{"formula": "tetragonal RhPdPtSb", "sg": "P4/nmm", "xc": "r²SCAN", "reflectivity at 450 nm [%]": 51, "reflectivity at 550 nm [%]": 55, "reflectivity at 633 nm [%]": 58, "reflectivity at 650 nm [%]": 59}
{"formula": "rhombohedral La3Ni7Al2", "sg": "R-3m", "xc": "r²SCAN", "reflectivity at 450 nm [%]": 54, "reflectivity at 550 nm [%]": 55, "reflectivity at 633 nm [%]": 58, "reflectivity at 650 nm [%]": 58}